Q: What does r2SCAN give for Ba$_{2}$LaNbO$_{6}$ (R$\bar{3}$)?
A: The lattice constant a is 6.159 Å, the lattice parameter c is 14.79 Å, the density is 6.177 g/cm³ and the average nearest-neighbor distance ⟨d$_{NN}$⟩ is 2.184 Å.